DFT results

Formula  Space group  System  Functional  Volume [Å³/atom]
In2ZnZr  P4/mmm  at p = 1.5 GPa  SevenNet-0 (machine-learned potential)  20.2
In3Al2P4Sb  R3m  -  HSE03  25.2